{"compound": "SiO2 on (001) silicon (model 4)", "system": "Si dangling bond (backed by three Si, a model of the Pb1 centre) (charge -1; 0.5 Å into the Si from the interface; nearest its centre are Si at 0.0 Å, Si at 2.4 Å and Si at 2.4 Å) in a stack", "method": "PBEsol on HSE06 geometries", "remark": "atoms' shifts narrowly missed their lab check; one small model of the interface", "initial-state O 1s binding-energy shift caused by the defect (mean over 2 atoms 4.0 Å from the defect's centre) [eV]": -0.30, "initial-state Si 2p binding-energy shift caused by the defect (one atom 4.1 Å from the defect's centre) [eV]": -0.26}
{"compound": "monoclinic HfO2(010) between TiN(001) electrodes with 3.7 more O per nm²", "system": "O vacancy (4.3 Å into the monoclinic HfO2(010) from the electrode's outer plane; nearest its centre are Hf at 2.2 Å, O at 2.3 Å and O at 2.5 Å) in a stack", "method": "PBEsol on r²SCAN geometries", "remark": "atoms' shifts narrowly missed their lab check; one small model of the interface; includes a wider rearrangement of the stack", "initial-state O 1s binding-energy shift caused by the defect (one atom 3.2 Å from the defect's centre) [eV]": 0.16, "initial-state O 1s binding-energy shift caused by the defect (one atom 3.3 Å from the defect's centre, the lower in value of 2 sorts there) [eV]": -0.02, "initial-state O 1s binding-energy shift caused by the defect (one atom 3.3 Å from the defect's centre, the higher in value of 2 sorts there) [eV]": 0.13, "initial-state O 1s binding-energy shift caused by the defect (one atom 3.4 Å from the defect's centre) [eV]": -0.11, "initial-state O 1s binding-energy shift caused by the defect (one atom 3.6 Å from the defect's centre) [eV]": 0.06}
{"compound": "HfO2 on SiO2/Si(110)", "system": "interstitial O (charge -2; 0.8 Å into the amorphous HfO2 from the SiO2/HfO2 interface nearest the channel's lower face; nearest its centre are O at 0.0 Å, Hf at 2.0 Å and Hf at 2.1 Å) in a stack", "method": "PBEsol on HSE06 geometries", "remark": "atoms' shifts narrowly missed their lab check; one small model of the interface; includes a wider rearrangement of the stack", "initial-state O 1s binding-energy shift caused by the defect (one atom 3.3 Å from the defect's centre) [eV]": -0.76, "initial-state O 1s binding-energy shift caused by the defect (one atom 3.5 Å from the defect's centre) [eV]": -0.26, "initial-state O 1s binding-energy shift caused by the defect (one atom 3.6 Å from the defect's centre) [eV]": -0.18, "initial-state Hf 4f binding-energy shift caused by the defect (one atom 3.6 Å from the defect's centre) [eV]": -0.49}
{"compound": "SiO2/4H-SiC (polar faces, model 3)", "system": "interstitial C (charge -1; spin moment 1 μB; 0.4 Å into the amorphous SiO2 from the interface at the C face (000-1) of 4H-SiC; nearest its centre are C at 0.0 Å, O at 1.4 Å and C at 1.4 Å) in a stack", "method": "PBEsol on HSE06 geometries", "remark": "atoms' shifts narrowly missed their lab check; one small model of the interface; a lower structure may be missing", "initial-state O 1s binding-energy shift caused by the defect (one atom 1.4 Å from the defect's centre) [eV]": -0.56, "initial-state C 1s binding-energy shift caused by the defect (one atom 1.4 Å from the defect's centre) [eV]": -1.97, "initial-state Si 2p binding-energy shift caused by the defect (one atom 2.0 Å from the defect's centre) [eV]": -0.80, "initial-state Si 2p binding-energy shift caused by the defect (one atom 2.4 Å from the defect's centre, the lower in value of 2 sorts there) [eV]": -0.94, "initial-state Si 2p binding-energy shift caused by the defect (one atom 2.4 Å from the defect's centre, the higher in value of 2 sorts there) [eV]": -0.71, "initial-state O 1s binding-energy shift caused by the defect (one atom 2.5 Å from the defect's centre) [eV]": -1.48}